{"compound": "WC", "space_group": "P-6m2", "system": "WC-type, (11-20)[0001] shear, other stress components relaxed", "method": "r2SCAN", "W-C bond length (most elongated bond of this type) under a shear strain of 17.5% [Å]": 2.409, "W-C bond length (most elongated bond of this type) under a shear strain of 21% [Å]": 2.458, "W-C bond length (most elongated bond of this type) under a shear strain of 24.5% [Å]": 2.509, "W-C bond length (most elongated bond of this type) under a shear strain of 28% [Å]": 2.561}